Calculated properties

r2SCAN predicts that the homoepitaxial Cu adatom on fcc Cu(331) (ideal, unreconstructed surface) (remark: not checked against measurements) has a bulk-referenced formation energy of 0.34 eV.
HSE06 on r2SCAN geometries gives an extra rhodium atom in organosilicate glass (SiCOH) in which every Si bears one methyl group (Fermi energy at midgap) (remark: not checked against measurements; the glass is a bond-switching model) a lowest-energy charge state of 0.00 e.